DFT results

We ran DFT-PBEsol on layered perovskite Sr2MoO4 (space group I4/mmm) (+3% biaxial strain in the (001) plane, other dimensions held) (remark: doubtful) and found that its E_strain is 26.43 meV atom⁻¹.
We ran DFT (r2SCAN) on SnSi7 (space group Cm) (+4.5% uniaxial strain along [100]) and found that its E_strain is 19.47 meV atom⁻¹ and its uniaxial normal stress (compression negative) is 6.375 GPa.
We ran DFT (r2SCAN) on L12 Pd₃Sn (+1% uniaxial strain along [111]) and found that its E_strain is 0.933 meV atom⁻¹ and its uniaxial normal stress (compression negative) is 1.893 GPa.
When rhombohedral Sb (-1% uniaxial strain along [11-20]) is calculated with DFT-PBEsol, the E_strain is 0.644 meV atom⁻¹ and the uniaxial normal stress (compression negative) is -0.582 GPa.
When hcp Ru (space group P6₃/mmc) (-1.5% biaxial strain in the (10-10) plane) is calculated with GFN1-xTB (tight binding), the E_strain is 9.439 meV atom⁻¹ and the avg. in-plane stress (+ = tension) is -7.970 GPa.
When alpha-Ti (space group P63/mmc) (+0.5% uniaxial strain along [1-100]) is calculated with MEAM (force field), the E_strain is 0.167 meV atom⁻¹ and the uniaxial normal stress (compression negative) is 0.607 GPa.
When ZrTiO4 (space group P2/c) (+1% biaxial strain in the (010) plane) is calculated with MACE-MPA-0 (machine-learned potential), the E_strain is 1.645 meV atom⁻¹ and the avg. in-plane stress (+ = tension) is 1.967 GPa.
When Ba2NbZrO6 (space group P4/mmm) (-3% biaxial strain in the (100) plane) is calculated with SevenNet-0 (machine-learned potential), the E_strain is 28.37 meV atom⁻¹ and the avg. in-plane stress (+ = tension) is -10.84 GPa.
When intermetallic Ca₃Hg₂ (space group P4/mbm) (-0.75% biaxial strain in the (110) plane) is calculated with DFT-PBE, the E_strain is 0.508 meV atom⁻¹ and the avg. in-plane stress (+ = tension) is -0.372 GPa.
When a 2D form of Zn₂NBr (-2% biaxial strain in its plane) is calculated with DFT-PBE, the E_strain is 8.631 meV atom⁻¹ and the average in-plane stress σ2D (+ tensile, − compressive) is -2.644 N/m.
We ran PET-OMat-S (machine-learned potential) on Cr₂CN (space group P6̄m2) (+2.4% biaxial strain in the (10-10) plane, other dimensions held) and found that its E_strain is 25.42 meV atom⁻¹ and its avg. in-plane stress (+ = tension) is 19.50 GPa.
We ran rev-vdW-DF2 on BN (space group P-6m2) (+3% biaxial strain in the (0001) plane) and found that its E_strain is 49.62 meV atom⁻¹ and its avg. in-plane stress (+ = tension) is 28.29 GPa.